Computed values

r2SCAN shifted to the HSE06 gap predicts that CuInSiS4 [I-4] has a direct absorption onset at α = 1 μm⁻¹ of 2.83 eV, a calculated absorption onset relative to the band gap of 0.11 eV, a direct absorption onset at α = 10 μm⁻¹ of 3.30 eV, a direct-transition absorption coefficient α(589 nm) of 0.00 per μm and an ideal solar cell efficiency for a 0.5 μm thick absorber with direct absorption only of 6.2 %.
r2SCAN shifted to the HSE06 gap predicts that Rb3NpGe2O8 [C2/m] has a direct absorption onset at α = 1 μm⁻¹ of 3.29 eV, a calculated absorption onset relative to the band gap of 0.06 eV, a direct absorption onset at α = 10 μm⁻¹ of 5.23 eV, a direct-transition absorption coefficient α(589 nm) of 0.00 per μm and an ideal solar cell efficiency for a 0.5 μm thick absorber with direct absorption only of 2.1 %.
r2SCAN+rVV10 shifted to the HSE06 gap gives CsErZnSe3 [Cmcm] (remark: 4f levels left out) a direct absorption onset at α = 1 μm⁻¹ of 3.20 eV, a calculated absorption onset relative to the band gap of 0.15 eV, a direct absorption onset at α = 10 μm⁻¹ of 3.80 eV, a direct-transition absorption coefficient α(589 nm) of 0.00 per μm and an ideal solar cell efficiency for a 0.5 μm thick absorber with direct absorption only of 2.5 %.
r2SCAN+rVV10 shifted to the HSE06 gap predicts that C10H16FeN6O2 [Cc] has a direct absorption onset at α = 1 μm⁻¹ of 3.55 eV, a calculated absorption onset relative to the band gap of 0.00 eV, a direct absorption onset at α = 10 μm⁻¹ of 3.63 eV, a direct-transition absorption coefficient α(589 nm) of 0.00 per μm and an ideal solar cell efficiency for a 0.5 μm thick absorber with direct absorption only of 1.1 %.
r2SCAN+U shifted to the HSE06 gap gives Li3Fe2RhO6 [C2/m] a direct absorption onset at α = 1 μm⁻¹ of 3.04 eV, a calculated absorption onset relative to the band gap of 0.09 eV, a direct absorption onset at α = 10 μm⁻¹ of 3.07 eV, a direct-transition absorption coefficient α(589 nm) of 0.00 per μm and an ideal solar cell efficiency for a 0.5 μm thick absorber with direct absorption only of 4.0 %.
r2SCAN shifted to the HSE06 gap gives K2GeTeO6 [R3] a direct absorption onset at α = 1 μm⁻¹ of 5.38 eV, a calculated absorption onset relative to the band gap of 0.59 eV, a direct absorption onset at α = 10 μm⁻¹ of 5.62 eV, a direct-transition absorption coefficient α(589 nm) of 0.00 per μm and an ideal solar cell efficiency for a 0.5 μm thick absorber with direct absorption only of 0.0 %.
r2SCAN shifted to the HSE06 gap predicts that BaZn3V2O8(OH)2 [R-3m] has a direct absorption onset at α = 1 μm⁻¹ of 4.84 eV, a calculated absorption onset relative to the band gap of 0.18 eV, a direct absorption onset at α = 10 μm⁻¹ of 5.16 eV, a direct-transition absorption coefficient α(589 nm) of 0.00 per μm and an ideal solar cell efficiency for a 0.5 μm thick absorber with direct absorption only of 0.0 %.
r2SCAN shifted to the HSE06 gap gives NaH5P2O6 [Cc] a direct absorption onset at α = 1 μm⁻¹ of 8.12 eV, a calculated absorption onset relative to the band gap of 0.03 eV, a direct absorption onset at α = 10 μm⁻¹ of 8.76 eV, a direct-transition absorption coefficient α(589 nm) of 0.00 per μm and an ideal solar cell efficiency for a 0.5 μm thick absorber with direct absorption only of 0.0 %.
r2SCAN shifted to the HSE06 gap gives ErYO2Te [P2_1/m] (remark: 4f levels left out) a direct absorption onset at α = 1 μm⁻¹ of 3.39 eV, a calculated absorption onset relative to the band gap of 0.79 eV, a direct absorption onset at α = 10 μm⁻¹ of 4.00 eV, a direct-transition absorption coefficient α(589 nm) of 0.00 per μm and an ideal solar cell efficiency for a 0.5 μm thick absorber with direct absorption only of 1.4 %.
r2SCAN shifted to the HSE06 gap gives Cs4B9S9 [P-1] a direct absorption onset at α = 1 μm⁻¹ of 4.26 eV, a calculated absorption onset relative to the band gap of 0.13 eV, a direct absorption onset at α = 10 μm⁻¹ of 4.57 eV, a direct-transition absorption coefficient α(589 nm) of 0.00 per μm and an ideal solar cell efficiency for a 0.5 μm thick absorber with direct absorption only of 0.0 %.
r2SCAN+rVV10 shifted to the HSE06 gap predicts that K3Sm2ErSe6 [C2/m] (remark: 4f levels left out) has a direct absorption onset at α = 1 μm⁻¹ of 3.40 eV, a calculated absorption onset relative to the band gap of 0.73 eV, a direct absorption onset at α = 10 μm⁻¹ of 3.52 eV, a direct-transition absorption coefficient α(589 nm) of 0.00 per μm and an ideal solar cell efficiency for a 0.5 μm thick absorber with direct absorption only of 1.4 %.
r2SCAN shifted to the HSE06 gap predicts that YScO2Se [P2_1/m] has a direct absorption onset at α = 1 μm⁻¹ of 3.83 eV, a calculated absorption onset relative to the band gap of 0.58 eV, a direct absorption onset at α = 10 μm⁻¹ of 4.34 eV, a direct-transition absorption coefficient α(589 nm) of 0.00 per μm and an ideal solar cell efficiency for a 0.5 μm thick absorber with direct absorption only of 0.2 %.
r2SCAN+rVV10 shifted to the HSE06 gap predicts that KPbScCl6 [P-31c] has a direct absorption onset at α = 1 μm⁻¹ of 5.06 eV, a calculated absorption onset relative to the band gap of 0.00 eV, a direct absorption onset at α = 10 μm⁻¹ of 5.06 eV, a direct-transition absorption coefficient α(589 nm) of 0.00 per μm and an ideal solar cell efficiency for a 0.5 μm thick absorber with direct absorption only of 0.0 %.
r2SCAN shifted to the HSE06 gap + SOC predicts that Cs2K3TlBr6 [C2/m] has a direct absorption onset at α = 1 μm⁻¹ of 4.45 eV, a calculated absorption onset relative to the band gap of 0.01 eV, a direct absorption onset at α = 10 μm⁻¹ of 4.64 eV, a direct-transition absorption coefficient α(589 nm) of 0.00 per μm and an ideal solar cell efficiency for a 0.5 μm thick absorber with direct absorption only of 0.0 %.
r2SCAN+U shifted to the HSE06 gap predicts that SrNi2F8 [C2] has a direct absorption onset at α = 1 μm⁻¹ of 2.94 eV, a calculated absorption onset relative to the band gap of 0.08 eV, a direct absorption onset at α = 10 μm⁻¹ of 3.55 eV, a direct-transition absorption coefficient α(589 nm) of 0.00 per μm and an ideal solar cell efficiency for a 0.5 μm thick absorber with direct absorption only of 5.1 %.
r2SCAN+rVV10 shifted to the HSE06 gap gives CsK2PuI6 [R3] a direct absorption onset at α = 1 μm⁻¹ of 4.03 eV, a calculated absorption onset relative to the band gap of 1.06 eV, a direct absorption onset at α = 10 μm⁻¹ of 5.35 eV, a direct-transition absorption coefficient α(589 nm) of 0.00 per μm and an ideal solar cell efficiency for a 0.5 μm thick absorber with direct absorption only of 0.6 %.
r2SCAN shifted to the HSE06 gap + SOC predicts that BiAlO3 [P4mm] has a direct absorption onset at α = 1 μm⁻¹ of 3.13 eV, a calculated absorption onset relative to the band gap of 0.51 eV, a direct absorption onset at α = 10 μm⁻¹ of 4.02 eV, a direct-transition absorption coefficient α(589 nm) of 0.00 per μm and an ideal solar cell efficiency for a 0.5 μm thick absorber with direct absorption only of 2.5 %.
r2SCAN+rVV10 shifted to the HSE06 gap gives C20H28N8Na2NiO6 [P-1] a direct absorption onset at α = 1 μm⁻¹ of 4.52 eV, a calculated absorption onset relative to the band gap of 0.22 eV, a direct absorption onset at α = 10 μm⁻¹ of 4.57 eV, a direct-transition absorption coefficient α(589 nm) of 0.00 per μm and an ideal solar cell efficiency for a 0.5 μm thick absorber with direct absorption only of 0.0 %.
r2SCAN+rVV10 shifted to the HSE06 gap predicts that C8H9ClO2 [Pnma] has a direct absorption onset at α = 1 μm⁻¹ of 4.85 eV, a calculated absorption onset relative to the band gap of 0.23 eV, a direct absorption onset at α = 10 μm⁻¹ of 5.05 eV, a direct-transition absorption coefficient α(589 nm) of 0.00 per μm and an ideal solar cell efficiency for a 0.5 μm thick absorber with direct absorption only of 0.0 %.
r2SCAN+rVV10 shifted to the HSE06 gap gives C6H8MnO4 [C2/c] a direct absorption onset at α = 1 μm⁻¹ of 5.14 eV, a calculated absorption onset relative to the band gap of 0.08 eV, a direct absorption onset at α = 10 μm⁻¹ of 5.61 eV, a direct-transition absorption coefficient α(589 nm) of 0.00 per μm and an ideal solar cell efficiency for a 0.5 μm thick absorber with direct absorption only of 0.0 %.
r2SCAN shifted to the HSE06 gap predicts that Cs2Pb2Si2O7 [P-3m1] has a direct absorption onset at α = 1 μm⁻¹ of 4.50 eV, a calculated absorption onset relative to the band gap of 0.05 eV, a direct absorption onset at α = 10 μm⁻¹ of 4.61 eV, a direct-transition absorption coefficient α(589 nm) of 0.00 per μm and an ideal solar cell efficiency for a 0.5 μm thick absorber with direct absorption only of 0.0 %.
r2SCAN shifted to the HSE06 gap gives K3AgF6 [P2_1/c] a direct absorption onset at α = 1 μm⁻¹ of 4.07 eV, a calculated absorption onset relative to the band gap of 1.11 eV, a direct absorption onset at α = 10 μm⁻¹ of 4.57 eV, a direct-transition absorption coefficient α(589 nm) of 0.00 per μm and an ideal solar cell efficiency for a 0.5 μm thick absorber with direct absorption only of 0.0 %.
r2SCAN shifted to the HSE06 gap gives AlNbO4 [I4_1md] a direct absorption onset at α = 1 μm⁻¹ of 4.39 eV, a calculated absorption onset relative to the band gap of 0.73 eV, a direct absorption onset at α = 10 μm⁻¹ of 4.83 eV, a direct-transition absorption coefficient α(589 nm) of 0.00 per μm and an ideal solar cell efficiency for a 0.5 μm thick absorber with direct absorption only of 0.0 %.
r2SCAN+rVV10 shifted to the HSE06 gap gives (C4H10N2)(C6H6O2) [P-1] a direct absorption onset at α = 1 μm⁻¹ of 4.18 eV, a calculated absorption onset relative to the band gap of 0.03 eV, a direct absorption onset at α = 10 μm⁻¹ of 4.19 eV, a direct-transition absorption coefficient α(589 nm) of 0.00 per μm and an ideal solar cell efficiency for a 0.5 μm thick absorber with direct absorption only of 0.0 %.
r2SCAN shifted to the HSE06 gap gives GaF3 [Pnma] a direct absorption onset at α = 1 μm⁻¹ of 8.04 eV, a calculated absorption onset relative to the band gap of 0.33 eV, a direct absorption onset at α = 10 μm⁻¹ of 8.42 eV, a direct-transition absorption coefficient α(589 nm) of 0.00 per μm and an ideal solar cell efficiency for a 0.5 μm thick absorber with direct absorption only of 0.0 %.
r2SCAN+rVV10 shifted to the HSE06 gap gives C18H10Cl2O2 [P-1] a direct absorption onset at α = 1 μm⁻¹ of 2.93 eV, a calculated absorption onset relative to the band gap of 0.01 eV, a direct absorption onset at α = 10 μm⁻¹ of 3.83 eV, a direct-transition absorption coefficient α(589 nm) of 0.00 per μm and an ideal solar cell efficiency for a 0.5 μm thick absorber with direct absorption only of 5.1 %.
r2SCAN+rVV10 shifted to the HSE06 gap predicts that C13H9Cl2NO3S [P-1] has a direct absorption onset at α = 1 μm⁻¹ of 4.60 eV, a calculated absorption onset relative to the band gap of 0.07 eV, a direct absorption onset at α = 10 μm⁻¹ of 4.98 eV, a direct-transition absorption coefficient α(589 nm) of 0.00 per μm and an ideal solar cell efficiency for a 0.5 μm thick absorber with direct absorption only of 0.0 %.
r2SCAN+U+rVV10 shifted to the HSE06 gap gives MgMn3Cl8 [R-3m] a direct absorption onset at α = 1 μm⁻¹ of 5.93 eV, a calculated absorption onset relative to the band gap of 1.09 eV, a direct absorption onset at α = 10 μm⁻¹ of 6.65 eV, a direct-transition absorption coefficient α(589 nm) of 0.00 per μm and an ideal solar cell efficiency for a 0.5 μm thick absorber with direct absorption only of 0.0 %.
r2SCAN shifted to the HSE06 gap predicts that AgPO3 [P2_1/c] has a direct absorption onset at α = 1 μm⁻¹ of 4.67 eV, a calculated absorption onset relative to the band gap of 0.84 eV, a direct absorption onset at α = 10 μm⁻¹ of 6.31 eV, a direct-transition absorption coefficient α(589 nm) of 0.00 per μm and an ideal solar cell efficiency for a 0.5 μm thick absorber with direct absorption only of 0.0 %.
r2SCAN shifted to the HSE06 gap predicts that Cu2MgO3 [Pmmn] has a direct absorption onset at α = 1 μm⁻¹ of 3.66 eV, a calculated absorption onset relative to the band gap of 0.08 eV, a direct absorption onset at α = 10 μm⁻¹ of 3.67 eV, a direct-transition absorption coefficient α(589 nm) of 0.00 per μm and an ideal solar cell efficiency for a 0.5 μm thick absorber with direct absorption only of 0.7 %.
r2SCAN shifted to the HSE06 gap gives Y4O(NO3)(OH)9 [P21] a direct absorption onset at α = 1 μm⁻¹ of 5.40 eV, a calculated absorption onset relative to the band gap of 0.12 eV, a direct absorption onset at α = 10 μm⁻¹ of 6.68 eV, a direct-transition absorption coefficient α(589 nm) of 0.00 per μm and an ideal solar cell efficiency for a 0.5 μm thick absorber with direct absorption only of 0.0 %.
r2SCAN shifted to the HSE06 gap predicts that La3Y13O24 [P1] has a direct absorption onset at α = 1 μm⁻¹ of 5.46 eV, a calculated absorption onset relative to the band gap of 0.11 eV, a direct absorption onset at α = 10 μm⁻¹ of 6.21 eV, a direct-transition absorption coefficient α(589 nm) of 0.00 per μm and an ideal solar cell efficiency for a 0.5 μm thick absorber with direct absorption only of 0.0 %.